a bilayer of PtSSe (S-Pt-Se from the bottom) on PtS2 in AbC AbC stacking, sites lettered from the bottom, anions in capitals, strained to a common lattice by optB86b-vdW (remark: not checked against measurements) → electrostatic potential step (vacuum above minus below) 682.3 mV, interlayer shear mode of rigid layers 31.0 cm-1, interlayer breathing mode of rigid layers 28.3 cm-1
bilayer of GaSe-type Ga2SSe (Se-Ga-Ga-S from the bottom) on HfS2 in AbC AccA stacking, site order bottom to top, uppercase = anion, coherently strained layers by rev-vdW-DF2 (remark: not checked against measurements) → electrostatic potential step (vacuum above minus below) -197.8 mV, interlayer shear mode of rigid layers 14.9 cm-1, interlayer breathing mode of rigid layers 30.2 cm-1